crystal	system	functional	remark	net Ir gain per ALD cycle at a substrate temperature of 300 °C [atoms/nm²]	net Ir gain per ALD cycle at a substrate temperature of 400 °C [atoms/nm²]
thermal ALD cycle Ir(acac)(CO)₂ / purge / CH₃CH(CH₃)OH / purge for Ir on Ir(111)	doses: 10 Pa for 2 s then 100 Pa for 10 s, with 5 s purges, acac: acetylacetonate	a mean-field microkinetic model on rev-vdW-DF2 (worse than guessing on published processes)	this model missed its lab check; the model has no sink for the precursor's carbon, so any that stays limits growth; by-products leave only because the model's crowding weakens their binding; unlimited, CVD-like growth from an endless supply of gas, with solid C favoured	0.62	9.1